First-principles data

Within ωB97M-V/SMD//B3LYP-D4, the first intermediate in the aqueous cleavage of the Si-N bond of SiF3-NHSiH3 (a cluster model of silicon nitride) by water (helped by NH4⁺) (3 further explicit waters, etchant at 1 mol/L, associative path; at this point: adduct) is found to have a Si-N Wiberg bond order (bond to the leaving group) of 0.76, an intrinsic atomic orbital charge on the central Si of 1.98 e, an intrinsic atomic orbital charge on the leaving N of -1.20 e and a Si-O Wiberg bond order (new bond) of 0.55. the first intermediate in the aqueous cleavage of the Si-N bond of Si(SiH3)(NH2)2-NHSiH3 (a cluster model of silicon-rich nitride) by HF (3 further explicit waters, etchant at 1 mol/L, associative path; at this point: adduct) was studied in ωB97M-V/SMD//B3LYP-D4, where its Si-N Wiberg bond order (bond to the leaving group) equals 0.77, its intrinsic atomic orbital charge on the central Si equals 1.42 e, its intrinsic atomic orbital charge on the leaving N equals -1.17 e and its Si-F Wiberg bond order (new bond) equals 0.43. Within ωB97M-V/SMD//B3LYP-D4, the third TS of aqueous Si–N bond scission by HF in Si(NH2)2F-NHSiH3 (a molecular model of silicon nitride) (2 further explicit waters, etchant at 1 mol/L, associative path; at this point: H transfer) is found to have a Si-N Wiberg bond order (bond to the leaving group) of 0.51, an intrinsic atomic orbital charge on the central Si of 1.86 e and an intrinsic atomic orbital charge on the leaving N of -1.00 e. the intermediate in the aqueous cleavage of the Si-N bond of Si(OH)2-NH in the ring Si(OH)2NH(SiH2NH) (a cluster model of silicon nitride) by H3PO4 (3 further explicit waters, etchant at 1 mol/L, associative path; at this point: adduct) was studied in ωB97M-V/SMD//B3LYP-D4, where its Si-N Wiberg bond order (bond to the leaving group) equals 0.36, its intrinsic atomic orbital charge on the central Si equals 1.81 e and its intrinsic atomic orbital charge on the leaving N equals -0.96 e.